Calculated properties

At the r2SCAN level, OsZr5 in C2/m, no. 12 shows a D_calc of 8.42 g/cm³, an energy above the lowest-energy combination of other phases of 36 meV per atom, a cohesive energy of 6.25 eV atom⁻¹ and a density of states at the Fermi level of 1.18 per eV per atom.
According to PBEsol, the (101) surface of ScV2Al4 in I4/mmm has a WF of 4.50 eV.